NbTa4Ti in F-43m by HSE06 (remark: without LO-TO splitting) -> highest zone-center phonon 262 cm-1
CuHfRuSi2 in I-4m2, +2.25% biaxial strain in the (001) plane by PBEsol -> density of states within about 0.2 eV of the Fermi level 0.642 states/eV per atom, energy relative to the unstrained cell 10.19 meV/atom, mean in-plane stress, positive in tension 5.095 GPa
AsO2Y2 in I4/mmm by PBEsol -> density of states within about 0.2 eV of the Fermi level 0.155 states/eV per atom, shear modulus (Hill average) 32.19 GPa, Young's modulus (Hill average) 85.45 GPa, elastic constant C11 157.3 GPa, elastic constant C12 73.42 GPa, elastic constant C13 36.65 GPa
Ag3IrSc4 in P4/mmm by MS0 -> density of states within about 0.2 eV of the Fermi level 0.662 states/eV per atom
MgYPdRh in F-43m, on the lattice of MgYPdAu by r²SCAN -> mean Fermi velocity 4.854 10⁵ m/s
AlPt2SiZn4 in P-6m2 by r2SCAN+SOC -> formation energy -0.47 eV/atom
TaCoGe in P63mc by SevenNet-l3i5 (machine-learned potential) -> shear modulus (Hill average) 68.96 GPa, Young's modulus (Hill average) 184.6 GPa, elastic constant C11 277.0 GPa, elastic constant C12 147.4 GPa, elastic constant C13 146.5 GPa, elastic constant C33 274.9 GPa
CaGeI4 in C2/m by r²SCAN -> theoretical band gap 2.62 eV